Q: What does r2SCAN meta-GGA give for a V<sub>5</sub>Si<sub>3</sub>N(10-11) slab in P6<sub>3</sub>/mcm?
A: The surface energy is 2.4 J/m^2.

Q: What does r2SCAN meta-GGA give for a Ta<sub>4</sub>Nb<sub>4</sub>Ru(210) slab in I4/mmm?
A: The surface energy is 2.8 J/m^2.